Calculated properties

At the r2SCAN+D3(BJ) level, a sheet of Bi4Sb2SeTe8 (Cm) (2 layers) shows a cleavage energy E_cl of 0.30 J/m2.
According to rVV10, a two-dimensional (2D) nanosheet of Nb2PdS4Se2 (C2/m) (2-layer stack) has a cleavage energy E_cl of 0.47 J/m2.
According to LDA, a two-dimensional (2D) nanosheet of SV2 (P4/nmm) (number of layers: 1) has a cleavage energy E_cl of 0.59 J/m2.
At the rev-vdW-DF2 level, a two-dimensional (2D) nanosheet of PbO (lead(II) oxide) (Pnma) (2-layer stack) shows a cleavage energy E_cl of 0.29 J/m2.
According to PET-OMat-S+D3(BJ) (machine-learned potential), a two-dimensional (2D) nanosheet of STeW (P63mc) (4-layer stack) has a cleavage energy E_cl of 0.66 J/m2.
At the r2SCAN+rVV10 level, a sheet of NbSn2S6 (C2/m) (2 layers) shows a cleavage energy E_cl of 0.30 J/m2.
At the rVV10 level, a two-dimensional (2D) nanosheet of Cl2HLa (R3m) (2-layer stack) shows a cleavage energy E_cl of 0.26 J/m2.
According to HSE06+D3, a two-dimensional (2D) nanosheet of AsCuF5 (C2/c) (number of layers: 1) (remark: not the ground state) has a cleavage energy E_cl of 0.25 J/m2.
According to r2SCAN+D3(BJ), a two-dimensional (2D) nanosheet of TiBr2 (titanium dibromide) (C2/m) (4-layer stack) has a cleavage energy E_cl of 0.31 J/m2.
According to rVV10, a two-dimensional (2D) nanosheet of Ge2I6Mg (C2/m) (2-layer stack) has a cleavage energy E_cl of 0.28 J/m2.
According to rVV10, a two-dimensional (2D) nanosheet of SSeSn (C2/c) (3-layer stack) has a cleavage energy E_cl of 0.40 J/m2.
At the PBEsol+D3 level, a two-dimensional (2D) nanosheet of InBr3 (indium(III) bromide) (C2/m) (number of layers: 1) shows a cleavage energy E_cl of 0.24 J/m2.
At the HSE06+D3 level, a two-dimensional (2D) nanosheet of Ga2In4Se3Te3 (Cm) (2-layer stack) shows a cleavage energy E_cl of 0.19 J/m2.
At the PET-OMat-S+D3(BJ) (machine-learned potential) level, a two-dimensional (2D) nanosheet of SiSe2 (silicon diselenide) (P-4m2) (number of layers: 1) shows a cleavage energy E_cl of 0.30 J/m2.
According to r2SCAN+D3(BJ), a two-dimensional (2D) nanosheet of S6Se4Sn5 (C2/m) (number of layers: 1) has a cleavage energy E_cl of 0.29 J/m2.
According to rVV10, a sheet of SbBO3 (P-1) (1 layer) has a cleavage energy E_cl of 0.48 J/m2.
According to rVV10, a two-dimensional (2D) nanosheet of PbSeTeZn (P3m1) (3-layer stack) has a cleavage energy E_cl of 0.40 J/m2.
According to r2SCAN+rVV10+SOC, a two-dimensional (2D) nanosheet of Se6TaZr2 (R-3) (number of layers: 1) has a cleavage energy E_cl of 0.34 J/m2.
According to rVV10, a two-dimensional (2D) nanosheet of Se8TaZr3 (R-3m) (number of layers: 1) has a cleavage energy E_cl of 0.37 J/m2.
At the rVV10 level, a two-dimensional (2D) nanosheet of NiS2 (nickel disulfide) (P21/c) (2-layer stack) shows a cleavage energy E_cl of 0.53 J/m2.
At the rVV10 level, a two-dimensional (2D) nanosheet of Ga3In3S2Te4 (Cm) (2-layer stack) shows a cleavage energy E_cl of 0.33 J/m2.
According to r2SCAN+D3(BJ), a two-dimensional (2D) nanosheet of NbSeTe (R3m) (number of layers: 1) has a cleavage energy E_cl of 0.48 J/m2.
At the PET-MAD-S 1.6+D3(BJ) (machine-learned potential) level, a two-dimensional (2D) nanosheet of BiS3Sb (C2/m) (number of layers: 1) shows a cleavage energy E_cl of 0.28 J/m2.
At the rVV10 level, a two-dimensional (2D) nanosheet of HfSe3TeZr (C2/m) (number of layers: 1) (remark: doubtful: differences from other cells or methods may come from unequal k-meshes, smearings or other settings) shows a cleavage energy E_cl of 0.40 J/m2.
According to r2SCAN+rVV10, a sheet of Pb2SBr2 (Cmcm) (1 layer) has a cleavage energy E_cl of 0.45 J/m2.
According to rVV10, a sheet of TaSn3S4Se4 (Pm) (3 layers) has a cleavage energy E_cl of 0.38 J/m2.
According to r2SCAN+D3(BJ), a two-dimensional (2D) nanosheet of HfPt2S3Se3 (Cm) (number of layers: 1) has a cleavage energy E_cl of 0.40 J/m2.
At the rVV10 level, a two-dimensional (2D) nanosheet of In8S2Se5Te (Pm) (number of layers: 1) shows a cleavage energy E_cl of 0.33 J/m2.
At the PET-MAD-S 1.6+D3(BJ) (machine-learned potential) level, a sheet of ZnAs2F12 (P-1) (1 layer) shows a cleavage energy E_cl of 0.23 J/m2.
At the r2SCAN+D3(BJ) level, a two-dimensional (2D) nanosheet of HgBr2 (mercuric bromide) (P-3m1) (2-layer stack) shows a cleavage energy E_cl of 0.21 J/m2.
At the r2SCAN+rVV10 level, a two-dimensional (2D) nanosheet of 2H-cadmium iodide (4-layer stack) shows a cleavage energy E_cl of 0.20 J/m2.
At the r2SCAN+D3(BJ) level, a two-dimensional (2D) nanosheet of S4Se2Sn3 (P-1) (2-layer stack) shows a cleavage energy E_cl of 0.29 J/m2.